Relaxed structures from a DFT study of these cases:
- an O vacancy with 2 Al in place of 2 Hf beside it near the interface of monoclinic HfO2(001) on amorphous SiO2
- an O vacancy near the interface of monoclinic HfO2(001) on amorphous SiO2

They can include metastable forms and reference structures, such as a clean host or a free molecule. Learned potentials proposed many of the starting structures, and made any amorphous part.

A periodic cell (Al2Hf48O177Si39, charge -2), relaxed in r2SCAN:
266
Lattice="11.4649 0 0 0.1224 11.5557 0 0 0 26.6217" pbc="T T T"
O 10.496 1.853 0.135
O 0.528 4.104 0.086
O 2.877 8.662 0.124
O 7.932 8.848 0.137
O 3.456 11.341 0.112
O 1.157 6.757 0.215
O 6.159 4.186 0.309
O 2.773 2.318 0.522
O 9.64 5.328 0.549
O 0.584 9.336 0.536
O 7.46 0.277 0.629
Hf 5.685 11.432 0.716
O 5.435 7.041 0.811
Hf 3.523 6.801 1.018
Hf 9.991 9.044 1.013
Hf 0.779 2.256 1.265
Hf 7.754 4.52 1.27
Hf 9.118 0.816 1.442
Hf 4.732 3.216 1.404
Hf 0.13 5.611 1.622
Hf 2.408 10.12 1.593
Hf 6.813 8.016 1.723
O 1.2 0.342 1.801
O 8.313 2.717 1.825
O 3.61 4.907 1.767
O 5.858 9.767 1.916
O 10.629 7.383 2.024
O 5.472 1.465 2.36
O 10.127 10.716 2.411
O 7.744 6.194 2.484
O 0.913 3.799 2.572
O 3.293 8.383 2.602
O 10.815 1.77 2.77
O 6.289 4.046 2.828
O 1.698 6.303 2.825
O 8.612 8.699 2.755
O 3.854 10.991 2.812
O 8.135 0.588 3.307
O 3.551 2.878 3.255
O 10.331 5.148 3.255
O 1.241 9.76 3.294
O 5.896 7.62 3.537
Hf 0.211 0.03 3.699
Hf 7.138 2.332 3.723
Hf 2.62 4.643 3.741
Hf 9.495 7.006 3.756
Hf 4.839 9.388 3.801
Hf 3.963 1.081 4.075
Hf 8.661 10.335 4.148
Hf 10.867 3.383 4.203
Hf 6.317 5.715 4.213
Hf 1.777 7.96 4.183
O 1.933 0.8 4.444
O 8.857 3.059 4.524
O 4.321 5.432 4.484
O 6.652 10.065 4.496
O 11.229 7.58 4.595
O 5.864 1.348 5.051
O 1.319 3.666 5.122
O 8.227 5.964 5.133
O 10.542 10.595 5.058
O 3.654 8.285 5.193
O 11.157 1.51 5.371
O 6.593 3.808 5.371
O 2.067 6.111 5.431
O 8.957 8.424 5.406
O 4.377 10.764 5.385
O 3.589 2.053 5.934
O 1.363 9.006 5.946
O 10.5 4.421 5.978
O 8.273 11.34 5.965
O 5.965 6.601 6.088
Hf 1.589 1.746 6.357
Hf 8.47 4.097 6.374
Hf 3.929 6.379 6.428
Hf 10.851 8.643 6.4
Hf 6.271 11 6.364
Hf 9.893 0.477 6.761
Hf 5.317 2.772 6.757
Hf 0.774 5.087 6.838
Hf 3.113 9.684 6.808
Hf 7.708 7.381 6.854
O 4.331 4.535 7.138
O 6.725 9.166 7.139
O 2.133 11.466 7.102
O 8.989 2.3 7.175
O 11.335 6.888 7.278
O 10.869 10.33 7.636
O 6.206 1.085 7.69
O 1.65 3.371 7.724
O 8.589 5.681 7.787
O 4.033 7.97 7.796
O 7.004 3.681 7.925
O 0.089 1.312 7.99
O 4.779 10.546 7.981
O 2.443 5.938 8.051
O 9.37 8.217 8.073
O 2.032 9.299 8.527
O 8.873 0.167 8.581
O 4.261 2.441 8.574
O 11.171 4.726 8.659
O 6.685 7.076 8.708
Hf 7.889 1.955 8.964
Hf 3.276 4.199 9.002
Hf 5.686 8.841 9.002
Hf 1.03 11.082 8.964
Hf 10.243 6.54 9.143
Hf 4.675 0.628 9.402
Hf 0.058 2.88 9.448
Hf 9.437 9.901 9.413
Hf 7.093 5.202 9.458
Hf 2.496 7.565 9.504
O 2.637 0.261 9.761
O 5.042 4.989 9.808
O 7.44 9.552 9.773
O 9.514 2.684 9.968
O 0.551 7.087 9.99
O 11.341 9.815 10.087
O 6.64 0.798 10.274
O 1.956 3.113 10.326
O 7.027 3.323 10.378
O 8.952 5.362 10.412
O 4.438 7.731 10.422
O 5.147 10.232 10.55
O 0.221 0.884 10.59
O 2.798 5.561 10.633
O 9.714 7.879 10.807
O 2.159 8.863 11.12
O 4.356 1.59 11.153
O 9.166 10.974 11.187
O 11.232 3.866 11.318
Al 9.409 3.89 11.499
O 6.706 6.142 11.512
Hf 2.155 1.175 11.605
Hf 4.716 5.928 11.608
Hf 7.184 10.48 11.643
Hf 0.157 8.361 11.739
Hf 6.27 2.186 11.812
Al 10.531 0.179 11.986
Hf 3.878 9.499 11.967
Hf 1.55 4.574 12.051
Hf 8.442 6.997 12.378
O 7.631 8.781 12.439
O 8.292 2.802 12.521
O 5.135 3.812 12.549
O 1.481 6.883 12.539
O 2.992 11.154 12.45
O 11.268 10.156 12.649
O 2.581 2.877 12.841
O 7.257 0.649 12.881
O 9.395 5.022 12.944
O 0.566 0.752 13.039
O 4.018 7.716 13.031
O 5.519 10.482 13.068
O 3.317 5.377 13.209
O 10.508 7.171 13.27
Si 8.672 1.439 13.441
Si 4.056 3.037 13.521
Si 2.728 6.852 13.568
O 4.804 1.546 13.676
O 0.493 4.83 13.679
Si 10.576 5.613 13.904
Si 0.681 10.959 14.04
O 1.591 9.475 14.079
Si 5.211 11.549 14.246
O 8.039 6.839 14.375
O 3.926 3.56 15.009
O 10.772 10.804 14.983
O 8.23 1.766 15.07
O 2.317 7.209 15.1
O 4.03 10.86 15.076
O 1.481 0.143 15.286
O 6.213 0.201 15.372
O 10.346 5.327 15.504
Si 1.579 8.613 15.464
O 8.92 9.002 15.644
Si 8.177 7.557 15.787
O 11.499 8.447 15.897
Si 10.365 9.623 15.978
Si 6.998 1.41 16.081
Si 2.796 11.008 16.089
O 6.039 2.727 16.366
Si 4.641 3.562 16.437
O 6.713 7.772 16.427
O 2.375 9.496 16.573
O 4.798 5.129 16.817
Si 10.204 5.752 17.049
O 8.948 6.762 17.015
O 3.17 0.288 17.384
O 3.541 2.925 17.431
O 10.356 10.189 17.485
O 7.319 0.789 17.573
O 0.093 6.476 17.578
O 4.517 7.71 17.65
Si 6.029 8.33 17.756
O 6.301 9.917 17.785
Si 4.17 6.139 17.918
O 2.589 5.95 18.105
Si 2.992 1.647 18.226
O 9.993 4.57 18.198
O 1.434 1.791 18.625
Si 7.077 11.105 18.576
Si 1.163 6.295 18.76
Si 10.092 10.523 19.017
O 6.579 7.763 19.197
O 4.916 5.708 19.293
O 8.487 10.647 19.259
O 10.758 0.325 19.39
O 3.9 1.604 19.551
O 1.28 7.637 19.642
Si 10.675 4.313 19.674
O 0.633 5.095 19.711
Si 0.373 1.444 19.799
O 6.024 11.445 19.767
O 10.96 2.772 20.042
O 10.734 9.357 19.957
Si 6.09 6.492 20.063
O 7.343 5.518 20.315
O 1.834 10.053 20.423
Si 0.717 8.866 20.498
Si 4.813 0.767 20.566
O 9.749 4.848 20.9
O 1.222 0.956 21.118
O 5.74 1.778 21.413
Si 8.287 5.031 21.53
O 5.443 6.874 21.514
Si 2.229 11.193 21.519
O 3.839 11.488 21.471
O 5.158 4.241 21.982
O 7.679 3.612 22.101
O 0.564 8.456 22.067
Si 6.173 3.022 22.321
Si 5.01 5.741 22.587
O 8.286 6.191 22.692
O 1.75 10.598 22.978
O 3.53 5.891 23.156
Si 0.768 9.342 23.407
O 6.005 2.458 23.842
O 6.002 5.832 23.863
O 10.801 9.848 23.941
Si 7.394 6.609 24.002
O 7.107 8.171 24.276
O 10.116 0.72 24.356
O 1.709 4.691 24.393
O 11.24 2.996 24.45
O 8.293 10.397 24.507
O 3.506 1.446 24.601
Si 3.216 5.203 24.603
O 1.349 8.438 24.615
O 10.713 5.518 24.78
Si 9.817 10.771 24.817
Si 4.792 2.439 24.895
O 4.147 3.91 24.926
Si 0.332 4.374 25.1
Si 11.089 1.619 25.238
O 8.152 6.032 25.314
Si 7.274 9.419 25.322
O 1.12 1.055 25.679
O 5.948 10.219 25.733
O 3.448 6.23 25.765
Si 9.689 6.24 25.8
Si 2.751 1.104 26.001
O 10.133 7.754 26.013
Si 1.378 8.244 26.219
O 5.222 1.854 26.362
O 9.981 10.771 26.43

A periodic cell (Al2Hf48O177Si39), relaxed in r2SCAN:
266
Lattice="11.4649 0 0 0.1224 11.5557 0 0 0 26.6217" pbc="T T T"
O 10.493 1.834 0.128
O 0.526 4.084 0.076
O 2.885 8.646 0.108
O 7.94 8.834 0.133
O 3.462 11.334 0.113
O 1.169 6.741 0.219
O 6.18 4.173 0.35
O 2.795 2.311 0.529
O 9.636 5.31 0.537
O 0.595 9.318 0.529
O 7.463 0.263 0.639
Hf 5.691 11.413 0.708
O 5.459 7.036 0.776
Hf 3.553 6.791 0.989
Hf 10.003 9.02 0.997
Hf 0.787 2.243 1.244
Hf 7.784 4.494 1.296
Hf 9.133 0.789 1.429
Hf 4.742 3.193 1.402
Hf 0.141 5.594 1.602
Hf 2.42 10.105 1.572
Hf 6.832 7.994 1.708
O 1.207 0.323 1.795
O 3.648 4.91 1.791
O 8.329 2.688 1.853
O 5.88 9.745 1.925
O 10.64 7.361 2.025
O 5.486 1.455 2.375
O 10.144 10.696 2.42
O 7.761 6.178 2.499
O 0.928 3.786 2.563
O 3.307 8.367 2.595
O 10.827 1.757 2.756
O 1.7 6.283 2.835
O 8.627 8.678 2.755
O 3.873 10.974 2.805
O 6.324 4.023 2.885
O 3.557 2.859 3.244
O 10.327 5.121 3.242
O 8.15 0.558 3.314
O 1.261 9.745 3.291
O 5.893 7.58 3.525
Hf 0.231 0.015 3.675
Hf 7.173 2.3 3.737
Hf 2.647 4.629 3.72
Hf 9.508 6.98 3.741
Hf 4.859 9.364 3.781
Hf 3.997 1.067 4.053
Hf 8.684 10.306 4.131
Hf 10.873 3.366 4.175
Hf 6.342 5.698 4.222
Hf 1.798 7.944 4.156
O 1.959 0.802 4.427
O 4.349 5.374 4.534
O 6.676 10.024 4.504
O 8.873 3.041 4.555
O 11.25 7.564 4.586
O 5.889 1.323 5.067
O 1.326 3.652 5.114
O 10.565 10.567 5.067
O 8.243 5.939 5.152
O 3.675 8.257 5.194
O 11.165 1.485 5.339
O 2.095 6.097 5.438
O 8.971 8.394 5.41
O 4.399 10.738 5.381
O 6.636 3.794 5.485
O 3.625 2.08 5.92
O 1.387 8.999 5.937
O 10.517 4.403 5.975
O 8.298 11.311 5.97
O 5.982 6.615 6.098
Hf 1.613 1.766 6.295
Hf 6.301 10.969 6.345
Hf 8.512 4.067 6.417
Hf 3.956 6.358 6.425
Hf 10.878 8.635 6.359
Hf 9.92 0.453 6.729
Hf 5.341 2.74 6.777
Hf 0.795 5.087 6.803
Hf 7.727 7.35 6.839
Hf 3.141 9.657 6.774
O 2.185 11.468 7.054
O 8.989 2.255 7.193
O 4.423 4.549 7.218
O 6.755 9.139 7.17
O 11.357 6.891 7.26
O 6.221 1.042 7.708
O 1.685 3.384 7.723
O 10.897 10.3 7.661
O 8.597 5.666 7.802
O 4.056 7.966 7.812
O 0.126 1.331 7.905
O 4.797 10.518 7.974
O 2.478 5.933 8.07
O 9.387 8.216 8.074
O 7.059 3.604 8.169
O 2.036 9.306 8.529
O 8.905 0.131 8.587
O 4.259 2.41 8.562
O 11.181 4.745 8.605
O 6.713 7.042 8.763
Hf 1.107 11.143 8.847
Hf 8 1.902 9.035
Hf 3.332 4.202 9.012
Hf 5.71 8.818 9.002
Hf 10.268 6.534 9.108
Hf 4.714 0.59 9.324
Hf 0.148 2.922 9.379
Hf 9.468 9.847 9.378
Hf 2.529 7.571 9.484
Hf 7.147 5.207 9.555
O 2.7 0.253 9.715
O 7.471 9.623 9.775
O 9.623 2.656 9.928
O 5.126 4.8 9.969
O 0.568 7.118 9.983
O 11.353 10.075 10.209
O 6.61 0.891 10.305
O 1.999 3.147 10.322
O 0.347 0.961 10.436
O 9.015 5.45 10.427
O 4.46 7.724 10.432
O 5.174 10.231 10.549
O 2.85 5.59 10.658
O 9.747 7.978 10.766
O 7.457 3.382 10.916
O 4.298 1.661 11.08
O 11.251 4.006 11.199
O 2.172 8.828 11.159
O 9.18 11.103 11.229
Hf 2.192 1.199 11.533
Al 9.424 3.796 11.46
O 6.7 6.179 11.53
Al 10.949 11.333 11.539
Hf 7.251 10.521 11.612
Hf 4.708 5.934 11.658
Hf 6.045 2.243 11.798
Hf 0.173 8.228 11.778
Hf 1.509 4.594 12.045
Hf 3.884 9.499 11.962
Hf 8.436 7.004 12.347
O 7.635 8.821 12.385
O 3.047 11.184 12.396
O 1.478 6.813 12.609
O 5.102 3.882 12.657
O 11.139 9.947 12.701
O 0.467 0.556 12.81
O 2.532 2.889 12.834
O 9.574 2.391 12.884
O 9.199 4.89 12.942
O 7.32 1.084 12.977
O 5.644 10.69 13.025
O 4.002 7.711 13.055
O 10.462 6.988 13.167
O 3.311 5.353 13.308
O 4.754 1.639 13.637
Si 3.95 3.142 13.595
O 0.385 4.701 13.646
Si 2.732 6.842 13.641
Si 8.498 1.781 13.805
Si 10.449 5.444 13.868
O 1.563 9.477 14.045
Si 0.573 10.906 13.97
Si 5.061 0.101 14.232
O 8.012 6.894 14.328
O 10.653 10.888 14.927
O 3.999 10.898 14.977
O 1.407 0.181 15.121
O 3.755 3.469 15.125
O 2.295 7.26 15.145
O 6.168 0.357 15.381
O 8.187 1.931 15.367
O 10.224 5.234 15.472
Si 1.549 8.675 15.468
O 8.87 9.045 15.618
Si 8.133 7.594 15.759
O 11.458 8.55 15.877
Si 10.296 9.698 15.966
Si 2.736 11.111 15.967
Si 6.83 1.497 16.289
O 6.669 7.814 16.395
O 5.921 2.828 16.473
Si 4.502 3.648 16.532
O 2.334 9.622 16.529
O 4.692 5.234 16.741
Si 10.138 5.73 17.01
O 8.911 6.777 16.955
O 3.133 0.498 17.163
O 11.505 6.465 17.486
O 10.284 10.289 17.459
O 3.465 3.083 17.62
O 4.462 7.787 17.621
O 7.145 0.845 17.729
Si 5.987 8.363 17.736
O 6.252 9.954 17.77
Si 4.101 6.222 17.892
O 2.526 6.022 18.06
Si 2.933 1.688 18.23
O 9.927 4.57 18.17
O 1.381 1.746 18.643
Si 1.089 6.328 18.704
Si 6.991 11.077 18.677
Si 10.039 10.549 19.02
O 4.87 5.748 19.234
O 6.54 7.783 19.165
O 8.435 10.64 19.268
O 10.681 0.351 19.419
O 3.877 1.451 19.494
Si 10.626 4.33 19.648
O 1.197 7.674 19.577
O 0.576 5.123 19.652
Si 0.314 1.451 19.829
O 10.682 9.368 19.925
O 5.965 11.315 19.901
O 10.926 2.798 20.03
Si 6.047 6.509 20.034
O 7.293 5.526 20.276
O 1.773 10.073 20.429
Si 0.662 8.879 20.483
Si 4.752 0.716 20.613
O 9.705 4.875 20.863
O 1.154 0.967 21.15
O 5.677 1.791 21.375
Si 8.241 5.038 21.493
O 5.396 6.879 21.483
O 3.762 11.503 21.541
Si 2.155 11.199 21.551
O 7.646 3.609 22.05
O 5.133 4.249 21.966
O 0.515 8.444 22.045
Si 6.142 3.022 22.291
Si 4.986 5.749 22.57
O 8.251 6.193 22.655
O 1.673 10.587 22.995
O 3.509 5.882 23.152
Si 0.72 9.304 23.404
O 6 2.443 23.81
O 5.981 5.85 23.844
Si 7.383 6.608 23.979
O 10.751 9.781 23.958
O 10.144 0.682 24.346
O 7.113 8.171 24.266
O 11.222 2.98 24.441
O 1.72 4.642 24.392
O 8.271 10.417 24.525
O 3.515 1.435 24.599
Si 3.219 5.174 24.591
O 1.333 8.403 24.602
O 10.727 5.509 24.773
Si 9.806 10.752 24.819
Si 4.806 2.424 24.883
O 4.169 3.898 24.931
Si 0.331 4.351 25.086
Si 11.091 1.603 25.229
O 8.156 6.022 25.28
Si 7.27 9.408 25.319
O 1.13 1.073 25.699
O 5.939 10.193 25.748
O 3.444 6.2 25.76
Si 9.685 6.219 25.782
Si 2.765 1.101 25.999
O 10.138 7.729 26.021
Si 1.384 8.223 26.205
O 5.239 1.841 26.356
O 9.979 10.758 26.437

A periodic cell (Al2Hf48O177Si39, charge +1, net moment 1 μB), relaxed in r2SCAN:
266
Lattice="11.4649 0 0 0.1224 11.5557 0 0 0 26.6217" pbc="T T T"
O 10.52 1.837 0.117
O 0.555 4.091 0.069
O 2.908 8.662 0.093
O 7.969 8.831 0.11
O 3.49 11.344 0.108
O 1.214 6.747 0.236
O 6.204 4.184 0.334
O 2.825 2.321 0.528
O 9.667 5.318 0.525
O 0.62 9.328 0.529
O 7.488 0.277 0.625
Hf 5.721 11.414 0.678
O 5.491 7.05 0.762
Hf 3.583 6.806 0.962
Hf 10.028 9.031 0.984
Hf 0.815 2.257 1.23
Hf 7.81 4.512 1.274
Hf 9.158 0.803 1.415
Hf 4.768 3.209 1.389
Hf 0.168 5.604 1.595
Hf 2.447 10.119 1.56
Hf 6.862 8.011 1.688
O 1.232 0.335 1.788
O 8.355 2.706 1.845
O 3.668 4.928 1.779
O 5.916 9.765 1.921
O 10.671 7.374 2.022
O 5.519 1.477 2.383
O 10.173 10.717 2.419
O 7.79 6.198 2.48
O 0.957 3.801 2.557
O 3.335 8.385 2.585
O 8.655 8.701 2.743
O 10.857 1.778 2.752
O 1.716 6.3 2.847
O 3.9 10.993 2.798
O 6.35 4.05 2.865
O 3.589 2.882 3.24
O 10.356 5.141 3.243
O 8.173 0.579 3.302
O 1.291 9.765 3.292
O 5.928 7.607 3.514
Hf 0.259 0.032 3.659
Hf 7.2 2.325 3.714
Hf 2.681 4.653 3.705
Hf 9.543 7.005 3.726
Hf 4.893 9.387 3.765
Hf 4.033 1.087 4.034
Hf 1.827 7.967 4.147
Hf 8.713 10.332 4.117
Hf 10.909 3.387 4.162
Hf 6.372 5.724 4.194
O 1.992 0.826 4.414
O 8.907 3.06 4.548
O 4.376 5.422 4.516
O 6.708 10.049 4.513
O 11.278 7.6 4.588
O 5.925 1.348 5.082
O 1.359 3.68 5.11
O 8.27 5.972 5.129
O 10.595 10.588 5.068
O 3.708 8.284 5.186
O 11.201 1.509 5.339
O 6.657 3.821 5.447
O 2.121 6.124 5.445
O 9.003 8.434 5.399
O 4.431 10.767 5.372
O 3.658 2.102 5.909
O 10.553 4.438 5.974
O 1.429 9.023 5.951
O 8.332 11.367 5.954
O 6.017 6.653 6.086
Hf 1.66 1.783 6.267
Hf 10.912 8.687 6.346
Hf 6.333 11.024 6.334
Hf 8.537 4.105 6.376
Hf 3.993 6.407 6.402
Hf 9.944 0.491 6.714
Hf 5.377 2.768 6.76
Hf 0.828 5.114 6.785
Hf 7.754 7.414 6.807
Hf 3.191 9.696 6.763
O 2.212 11.496 7.055
O 9.047 2.313 7.206
O 4.435 4.572 7.179
O 6.82 9.216 7.182
O 11.395 6.919 7.253
O 1.706 3.408 7.714
O 10.937 10.356 7.665
O 6.294 1.095 7.757
O 8.614 5.718 7.766
O 4.095 8.012 7.802
O 0.166 1.365 7.913
O 4.851 10.592 7.959
O 7.071 3.654 8.082
O 2.515 5.966 8.068
O 9.432 8.267 8.062
O 2.099 9.354 8.549
O 8.928 0.19 8.571
O 4.293 2.441 8.554
O 11.198 4.758 8.645
O 6.739 7.133 8.726
Hf 1.159 11.168 8.855
Hf 7.99 1.938 9.003
Hf 3.368 4.221 8.962
Hf 5.789 8.933 9.019
Hf 10.32 6.609 9.064
Hf 0.178 2.886 9.321
Hf 4.784 0.626 9.392
Hf 7.123 5.285 9.417
Hf 2.595 7.608 9.441
Hf 9.497 9.921 9.381
O 2.743 0.318 9.725
O 9.668 2.698 9.944
O 5.133 4.881 9.882
O 7.52 9.711 9.85
O 0.619 7.132 9.972
O 11.444 10.067 10.214
O 1.96 3.245 10.32
O 6.694 0.948 10.424
O 8.987 5.585 10.361
O 4.507 7.773 10.413
O 0.41 0.999 10.471
O 5.082 10.277 10.514
O 7.471 3.498 10.728
O 2.893 5.646 10.662
O 9.785 8.028 10.771
O 4.324 1.748 11.088
Al 9.299 3.999 11.183
O 11.19 4.225 11.219
O 2.206 8.786 11.194
O 9.338 11.138 11.155
O 6.717 6.192 11.437
Hf 2.283 1.218 11.557
Hf 4.76 5.996 11.61
Al 11.063 11.283 11.575
Hf 6.11 2.437 11.806
Hf 0.195 8.191 11.765
Hf 7.497 10.596 11.846
Hf 1.584 4.638 11.939
Hf 3.902 9.482 11.935
Hf 8.398 7.019 12.276
O 7.541 8.757 12.38
O 3.121 11.19 12.428
O 5.081 4.051 12.617
O 1.45 6.76 12.723
O 11.236 9.881 12.743
O 2.519 2.969 12.79
O 0.514 0.522 12.854
O 9.083 4.569 12.864
O 10.395 6.746 13.035
O 4.033 7.608 13.011
O 5.754 10.999 12.952
O 7.429 2.032 13.201
O 0.181 4.355 13.41
O 3.216 5.252 13.386
O 4.667 1.827 13.611
Si 3.889 3.394 13.595
Si 10.285 5.234 13.742
Si 2.763 6.803 13.688
O 8.434 11.22 13.652
Si 0.681 10.879 14.035
Si 4.995 0.317 14.129
O 1.701 9.471 14.102
O 7.989 6.728 14.242
Si 7.836 0.981 14.341
O 4.163 10.999 15.035
O 1.554 0.22 15.105
O 10.874 10.752 15.087
O 6.292 0.64 15.188
O 3.722 3.499 15.171
O 2.465 7.27 15.2
O 10.292 5.054 15.357
Si 1.725 8.691 15.54
O 9.119 8.746 15.456
Si 8.183 7.437 15.673
O 8.261 1.707 15.764
O 0.214 8.474 16.03
Si 10.417 9.517 16.009
Si 2.857 11.177 15.996
O 6.771 7.847 16.339
Si 6.8 1.612 16.52
O 5.892 2.93 16.57
Si 4.45 3.717 16.579
O 2.514 9.679 16.559
O 4.641 5.303 16.726
O 8.855 6.499 16.838
Si 10.131 5.52 16.923
O 3.238 0.587 17.176
O 11.469 6.291 17.394
O 10.096 10.005 17.505
O 4.519 7.811 17.581
O 3.445 3.159 17.697
Si 6.06 8.328 17.696
O 6.282 9.921 17.782
O 6.798 0.858 17.912
Si 4.076 6.282 17.895
O 9.928 4.378 18.09
O 2.496 6.14 18.063
Si 2.96 1.731 18.28
O 1.399 1.732 18.643
Si 1.011 6.271 18.658
Si 6.884 11.026 18.795
Si 9.965 10.498 19.023
O 6.607 7.711 19.11
O 10.698 0.292 19.205
O 4.834 5.771 19.227
O 8.38 10.726 19.321
O 3.892 1.464 19.544
O 0.947 7.612 19.538
Si 10.614 4.22 19.591
O 0.571 5.007 19.567
Si 0.284 1.371 19.765
O 10.881 2.697 20.019
Si 6.064 6.47 20.005
O 10.579 9.408 20.049
O 5.844 11.156 20.015
O 7.277 5.445 20.233
O 1.732 9.954 20.437
Si 0.556 8.819 20.512
Si 4.698 0.666 20.679
O 9.698 4.827 20.778
O 1.057 0.849 21.104
O 5.671 1.716 21.419
Si 8.247 4.981 21.445
O 5.445 6.853 21.463
Si 2.082 11.113 21.539
O 3.672 11.478 21.567
O 7.67 3.548 22.01
O 5.168 4.217 21.959
O 0.458 8.36 22.069
Si 6.164 2.979 22.286
Si 5.026 5.725 22.553
O 8.267 6.145 22.602
O 1.611 10.528 22.991
O 3.547 5.863 23.131
Si 0.677 9.243 23.412
O 6.042 2.441 23.821
O 6.017 5.843 23.829
Si 7.426 6.594 23.938
O 10.717 9.733 23.974
O 7.17 8.164 24.229
O 10.19 0.668 24.332
O 11.244 2.984 24.434
O 1.76 4.627 24.386
O 8.27 10.447 24.525
O 3.549 1.444 24.597
Si 3.255 5.173 24.578
O 1.324 8.367 24.607
O 10.778 5.523 24.764
Si 9.811 10.754 24.815
Si 4.842 2.43 24.885
O 4.209 3.905 24.939
Si 0.366 4.351 25.075
Si 11.12 1.604 25.218
O 8.206 6.018 25.241
Si 7.293 9.398 25.293
O 1.161 1.088 25.697
O 3.474 6.215 25.737
O 5.957 10.17 25.742
Si 9.724 6.223 25.765
Si 2.795 1.113 25.994
O 10.177 7.729 26.027
Si 1.404 8.226 26.208
O 5.269 1.844 26.36
O 9.992 10.768 26.435
